When a (010)-oriented Ta2WCN2 surface in Amm2, #38 (8.8 Å film) is calculated with PBEsol, the average nearest-neighbor distance is 2.138 Å, the film thickness (nucleus to nucleus) is 7.202 Å and the minimum nearest-neighbour distance is 2.041 Å.